Calculations on a (110) slab of Ti₃In [#225] (6.9 Å thick film) with AM05 yield an electronic density of states near the Fermi level (within about 0.2 eV) of 1.431 states/eV per atom and a DOS spin polarization near EF of 1.42 %.
Calculations on TiCr2 [Fd-3m] with DFT (LDA) yield an electronic density of states near the Fermi level (within about 0.4 eV) of 0.706 states/eV per atom.
With DFT-HSE06, we obtain for a neutral Ta vacancy (site 1 of 2) in HfTa2TiO8 [Cm] (36-atom cell, from the pure elements) (remark: doubtful: it includes the strain energy of another functional's geometry) an E_form of 1.28 eV.
Calculations on Ca4Cu6AlInSn8 [I-42m] with DFT-PBEsol yield an E_f of -0.34 eV atom⁻¹.
Calculations on Ag substituting for Pd (4-fold site) in Ba2YPd3Sb4 [C222] (1 in 9) with SevenNet-l3i5 (machine-learned potential) yield a substitution energy of 0.42 eV.
Calculations on a 2D slab of HfZrS₃Se [#12] (layer count 5) with r²SCAN+D3(BJ) yield a harmonic mean of the directional hole effective masses of 0.248 m_e.
Calculations on the (001) surface of MgLa3Al [Cmcm] (10.9 Å film) with DFT-HSE06 (remark: doubtful: it includes the strain energy of another functional's geometry) yield a surface energy per unit area of 0.78 J/m2.
Calculations on Cd₄AlZn₇S₁₂ [#156] (long dopant–dopant distance) with DFT-PBEsol (remark: doubtful: the reference from which the result counts may be unsound) yield an E_int of the pair (< 0 for attraction) of -0.021 eV.
With DFT-HSE06, we obtain for Pd substituting for Ag in hcp Ag [P63/mmc] (1 in 36) an electronic density of states near the Fermi level (within about 0.4 eV) of 0.255 states/eV per atom.
With OFR2, we obtain for a neutral yttrium-site vacancy in YSeF [#62] (pure-element reservoirs, 24-atom supercell) (remark: doubtful: it includes the strain energy of another functional's geometry) an E_form of 8.37 eV.
Calculations on Sr₄PdZn₃ [#25] with DFT-r2SCAN yield a lattice parameter a of 4.523 angstrom, a unit-cell parameter b of 4.548 angstrom and a c-axis length of 11.79 angstrom.
Calculations on mercury-site indium in Hg₃AsS₄Br [#186] (substitution level 1/12) with MACE-MPA-0 (machine-learned potential) yield a substitution energy of -0.76 eV.
Calculations on Ti₅V₇ [#164] with DFT-PBEsol yield a volume per atom of 14.6 Å³/atom.
With DFT-HSE06, we obtain for Co substituting for Cu (next to 8 In and 2 Ni) in NiAgCu2In8 [C222] (1 in 6) (remark: doubtful: it includes the strain energy of another functional's geometry) a substitution energy of 0.85 eV.
With TM, we obtain for a neutral tellurium-site vacancy (5-fold site) in CaLa₆Te₈ [#139] (supercell of 30 atoms) an electronic density of states near the Fermi level (within about 0.4 eV) of 0.541 states/eV per atom.
With DFT-HSE06, we obtain for Zr₂InAl [#123] an electronic density of states near the Fermi level (within about 0.2 eV) of 0.551 states/eV per atom and an average Fermi velocity of 4.859 10⁵ m/s.
With r²SCAN+D3(BJ), we obtain for Ta₃Re₃S₁₁Cl [#2] (long dopant–dopant distance) a minimum distance between the two chlorine atoms of 4.824 angstrom.
Calculations on Sc₄CS₃ [#139] with DFT-r2SCAN yield a lattice parameter a of 5.093 angstrom, a c-axis length of 10.25 angstrom, a crystal density of 3.598 g/cm^3, an average nearest-neighbor distance of 2.429 angstrom and a minimum interatomic distance of 2.224 angstrom.
With r²SCAN0, we obtain for oxygen-site hydrogen (site 4 of 5) in La₂SiO₅ [#14] (substitution level 1/40) a calculated widest DOS gap near the Fermi level EF of 4.973 eV, a calculated energy gap between occupied and unoccupied states of 2.162 eV, a M_tot per cell of 1 μ_B and a largest on-site spin moment of 0.134 μ_B. Experimentally, La2SiO5 (P21/c) has an optical gap of 4.94 eV (undoped, indirect-allowed Tauc plot, diffuse reflectance).
With DFT-r2SCAN, we obtain for Ni substituting for Ag (site 4 of 4) in Ag4CdGe2S7 [Cc] (1 in 8) a M_tot per cell of 1 μ_B and a largest on-site spin moment of 0.897 μ_B.
Calculations on a (101) slab of Ti₅In₄Ga [#123] (11.6 Å thick film) with SevenNet-0 (machine-learned potential) yield a surface energy per unit area of 1.39 J/m2.
Calculations on a (10-10) film of Hf2AlB6 (about 9 Å thick ({11-20} on the underlying hexagonal axes), with Ti for the outermost Hf) with DFT-PBEsol yield a WF of 4.68 eV.
With DFT-PBEsol, we obtain for Pd₃Au₄Cu [#12] an E_f of -0.09 eV atom⁻¹.
With PET-OMat-S (machine-learned potential), we obtain for Y₃Cu₃AlIn₂ [#38] a bulk elastic modulus of 76 GPa.